DFT results

Within r2SCAN+rVV10, Tl4GeSe4 [C2/c] is found to have an electron density-of-states effective mass of 0.48 mₑ, a conduction-band effective DOS at 300 K of 8.3e+18 per cm³, a gap to the next-higher conduction band of 0.21 eV, a mh* of 0.71 mₑ, a mdh* of 0.64 mₑ and an effective density of states in the valence band at 300 K of 1.3e+19 per cm³.

Within r2SCAN, RbHo(SO4)2 [P-3] is found to have an electron density-of-states effective mass of 0.59 mₑ, a conduction-band effective DOS at 300 K of 1.1e+19 per cm³, a gap to the next-higher conduction band of 0.32 eV, a mh* of 9.6 mₑ, a mdh* of 19 mₑ and an effective density of states in the valence band at 300 K of 2.1e+21 per cm³.